First-principles data

formula, symmetry, theory, magnetisation μ0M [T], spin polarization ratio at the Fermi level [%]
FeMnCuTe3, P21/m, r2SCAN+rVV10, 0.052, 35